r2SCAN+rVV10 predicts that La4As3S (Cmmm, orthorhombic) has a main component Vzz of the EFG tensor at S of 0.59 ×10²¹ V/m², an asymmetry parameter η of the S EFG tensor of 0.40, an unsigned quadrupole coupling constant (QCC) of S of 0.997 MHz and a position of the highest-frequency peak in the sulfur NQR spectrum of 0.512 MHz. r2SCAN meta-GGA predicts that Ba2BiInO6 (Fm-3m) has a main component Vzz of the EFG tensor at Ba of 0.00 ×10²¹ V/m², a main component Vzz of the EFG tensor at Bi of 0.00 ×10²¹ V/m², a main component Vzz of the EFG tensor at In of 0.00 ×10²¹ V/m², a main component Vzz of the EFG tensor at O of 11.8 ×10²¹ V/m², an asymmetry parameter η of the O EFG tensor of 0.00 and an unsigned quadrupole coupling constant (QCC) of O of 7.31 MHz. r2SCAN+rVV10 gives Na3CeSc3Se8 (R-3m, rhombohedral) a main component Vzz of the EFG tensor at Sc of 0.49 ×10²¹ V/m², an asymmetry parameter η of the Sc EFG tensor of 0.58, an unsigned quadrupole coupling constant (QCC) of Sc of 2.61 MHz and a position of the highest-frequency peak in the scandium NQR spectrum of 0.539 MHz. r2SCAN+rVV10 predicts that Sr8P5H (I-4) has a main component Vzz of the EFG tensor at H of -0.051 ×10²¹ V/m², an asymmetry parameter η of the H EFG tensor of 0.00, an unsigned quadrupole coupling constant (QCC) of H of 0.0035 MHz and a position of the highest-frequency peak in the hydrogen NQR spectrum of 0.0026 MHz. r2SCAN meta-GGA gives BaInAmO4 (P21/c, monoclinic) a main component Vzz of the EFG tensor at Ba of 11.4 ×10²¹ V/m², an asymmetry parameter η of the Ba EFG tensor of 0.36, an unsigned quadrupole coupling constant (QCC) of Ba of 65.2 MHz, a position of the highest-frequency peak in the barium NQR spectrum of 33.3 MHz, a main component Vzz of the EFG tensor at In of -4.28 ×10²¹ V/m² and an asymmetry parameter η of the In EFG tensor of 0.86. r2SCAN+U predicts that Rb2Y2NpO6 (C2/m) has a main component Vzz of the EFG tensor at Rb of -8.97 ×10²¹ V/m², an asymmetry parameter η of the Rb EFG tensor of 0.06, an unsigned quadrupole coupling constant (QCC) of Rb of 28.9 MHz, a position of the highest-frequency peak in the rubidium NQR spectrum of 14.5 MHz, a main component Vzz of the EFG tensor at Y of 10.7 ×10²¹ V/m² and an asymmetry parameter η of the Y EFG tensor of 0.11. r2SCAN+rVV10 predicts that La6P5Se (C2/m, monoclinic) has a main component Vzz of the EFG tensor at Se of -0.08 ×10²¹ V/m² and an asymmetry parameter η of the Se EFG tensor of 1. r2SCAN meta-GGA predicts that Mg2ZnIn (P4/mmm, tetragonal) has a main component Vzz of the EFG tensor at Mg of 0.39 ×10²¹ V/m², an asymmetry parameter η of the Mg EFG tensor of 0.00, an unsigned quadrupole coupling constant (QCC) of Mg of 1.88 MHz, a position of the highest-frequency peak in the magnesium NQR spectrum of 0.564 MHz, a main component Vzz of the EFG tensor at Zn of 0.12 ×10²¹ V/m² and an asymmetry parameter η of the Zn EFG tensor of 0.00. r2SCAN meta-GGA predicts that RbCu4P2 (R-3m, rhombohedral) has a main component Vzz of the EFG tensor at Rb of -7.44 ×10²¹ V/m², an asymmetry parameter η of the Rb EFG tensor of 0.00, an unsigned quadrupole coupling constant (QCC) of Rb of 24.0 MHz, a position of the highest-frequency peak in the rubidium NQR spectrum of 12.0 MHz, a main component Vzz of the EFG tensor at P of -2.87 ×10²¹ V/m² and an asymmetry parameter η of the P EFG tensor of 0.00. r2SCAN meta-GGA gives SrFeCoGe2 (I-4m2) a main component Vzz of the EFG tensor at Co of -1.62 ×10²¹ V/m², an asymmetry parameter η of the Co EFG tensor of 0.94, an unsigned quadrupole coupling constant (QCC) of Co of 16.4 MHz, a position of the highest-frequency peak in the cobalt NQR spectrum of 3.19 MHz, a main component Vzz of the EFG tensor at Ge of 12.0 ×10²¹ V/m² and an asymmetry parameter η of the Ge EFG tensor of 0.36. r2SCAN+rVV10 gives Na3(NO3)(SO4)·H2O (P21/m, monoclinic) a main component Vzz of the EFG tensor at N of 0.177 ×10²¹ V/m², an asymmetry parameter η of the N EFG tensor of 0.72, an unsigned quadrupole coupling constant (QCC) of N of 0.088 MHz, a position of the highest-frequency peak in the nitrogen NQR spectrum of 0.081 MHz, a main component Vzz of the EFG tensor at S of -0.69 ×10²¹ V/m² and an asymmetry parameter η of the S EFG tensor of 0.99. r2SCAN+rVV10 predicts that NbOF3 (P-421m) has a main component Vzz of the EFG tensor at Nb of -14.5 ×10²¹ V/m², an asymmetry parameter η of the Nb EFG tensor of 0.18, an unsigned quadrupole coupling constant (QCC) of Nb of 112 MHz, a position of the highest-frequency peak in the niobium NQR spectrum of 18.6 MHz, a main component Vzz of the EFG tensor at O of 1.36 ×10²¹ V/m² and an asymmetry parameter η of the O EFG tensor of 0.66. r2SCAN meta-GGA predicts that Hf4ZrN4 (I4/m, tetragonal) has a main component Vzz of the EFG tensor at Hf of 3.00 ×10²¹ V/m², an asymmetry parameter η of the Hf EFG tensor of 0.86, an unsigned quadrupole coupling constant (QCC) of Hf of 244 MHz, a position of the highest-frequency peak in the hafnium NQR spectrum of 48.2 MHz, a main component Vzz of the EFG tensor at Zr of 4.45 ×10²¹ V/m² and an asymmetry parameter η of the Zr EFG tensor of 0.00. r2SCAN meta-GGA predicts that Na2NiRh2Se6 (C2/m, monoclinic) has a main component Vzz of the EFG tensor at Na of -0.35 ×10²¹ V/m², an asymmetry parameter η of the Na EFG tensor of 0.11, an unsigned quadrupole coupling constant (QCC) of Na of 0.891 MHz, a position of the highest-frequency peak in the sodium NQR spectrum of 0.446 MHz, a main component Vzz of the EFG tensor at Ni of 1.93 ×10²¹ V/m² and an asymmetry parameter η of the Ni EFG tensor of 0.92. r2SCAN+rVV10 gives Ba2Sr2Bi2S (I4/mmm) a main component Vzz of the EFG tensor at S of 3.26 ×10²¹ V/m², an asymmetry parameter η of the S EFG tensor of 0.00, an unsigned quadrupole coupling constant (QCC) of S of 5.47 MHz and a position of the highest-frequency peak in the sulfur NQR spectrum of 2.74 MHz. r2SCAN+U predicts that barysilite Pb8MnSi6O21 has a main component Vzz of the EFG tensor at Mn of -3.26 ×10²¹ V/m², an asymmetry parameter η of the Mn EFG tensor of 0.00, an unsigned quadrupole coupling constant (QCC) of Mn of 26.0 MHz, a position of the highest-frequency peak in the manganese NQR spectrum of 7.79 MHz, a main component Vzz of the EFG tensor at Si of 2.25 ×10²¹ V/m² and an asymmetry parameter η of the Si EFG tensor of 0.35. r2SCAN meta-GGA predicts that barium borophosphate (P3221, trigonal) has a main component Vzz of the EFG tensor at Ba of -11.2 ×10²¹ V/m², an asymmetry parameter η of the Ba EFG tensor of 0.10, an unsigned quadrupole coupling constant (QCC) of Ba of 64.0 MHz, a position of the highest-frequency peak in the barium NQR spectrum of 32.0 MHz, a main component Vzz of the EFG tensor at B of -0.85 ×10²¹ V/m² and an asymmetry parameter η of the B EFG tensor of 0.73. r2SCAN meta-GGA predicts that Sc3Pt4Zn4 (Immm, orthorhombic) has a main component Vzz of the EFG tensor at Zn of -3.90 ×10²¹ V/m², an asymmetry parameter η of the Zn EFG tensor of 0.39, an unsigned quadrupole coupling constant (QCC) of Zn of 11.5 MHz and a position of the highest-frequency peak in the zinc NQR spectrum of 3.36 MHz. r2SCAN meta-GGA gives LaY2InC (P4/mmm) a main component Vzz of the EFG tensor at La of -28.4 ×10²¹ V/m², an asymmetry parameter η of the La EFG tensor of 0.00, an unsigned quadrupole coupling constant (QCC) of La of 141 MHz, a position of the highest-frequency peak in the lanthanum NQR spectrum of 30.3 MHz, a main component Vzz of the EFG tensor at Y of -22.3 ×10²¹ V/m² and an asymmetry parameter η of the Y EFG tensor of 0.05. r2SCAN meta-GGA predicts that PbSn(PO4)2 (P21/c, monoclinic) has a main component Vzz of the EFG tensor at Pb of -25.6 ×10²¹ V/m², an asymmetry parameter η of the Pb EFG tensor of 0.85, a main component Vzz of the EFG tensor at Sn of -2.13 ×10²¹ V/m² and an asymmetry parameter η of the Sn EFG tensor of 0.55. r2SCAN+rVV10 predicts that TlAuZrSe3 (P21/m, monoclinic) has a main component Vzz of the EFG tensor at Tl of 4.60 ×10²¹ V/m², an asymmetry parameter η of the Tl EFG tensor of 0.88, a main component Vzz of the EFG tensor at Zr of -4.50 ×10²¹ V/m², an asymmetry parameter η of the Zr EFG tensor of 0.46, an unsigned quadrupole coupling constant (QCC) of Zr of 19.1 MHz and a position of the highest-frequency peak in the zirconium NQR spectrum of 5.53 MHz. r2SCAN meta-GGA gives MgNi6Zn6 (Immm) a main component Vzz of the EFG tensor at Mg of 0.24 ×10²¹ V/m², an asymmetry parameter η of the Mg EFG tensor of 0.84, an unsigned quadrupole coupling constant (QCC) of Mg of 1.13 MHz and a position of the highest-frequency peak in the magnesium NQR spectrum of 0.307 MHz. r2SCAN meta-GGA gives Sc2Ti4Al3N3 (C2/c, monoclinic) a main component Vzz of the EFG tensor at Sc of 2.47 ×10²¹ V/m², an asymmetry parameter η of the Sc EFG tensor of 0.13, an unsigned quadrupole coupling constant (QCC) of Sc of 13.2 MHz and a position of the highest-frequency peak in the scandium NQR spectrum of 2.82 MHz. r2SCAN+rVV10 gives ordered AuSe0.5S0.5 (Cm, monoclinic) a main component Vzz of the EFG tensor at Se of -16.2 ×10²¹ V/m², an asymmetry parameter η of the Se EFG tensor of 0.03, a main component Vzz of the EFG tensor at S of -6.26 ×10²¹ V/m², an asymmetry parameter η of the S EFG tensor of 0.19, an unsigned quadrupole coupling constant (QCC) of S of 10.5 MHz and a position of the highest-frequency peak in the sulfur NQR spectrum of 5.28 MHz.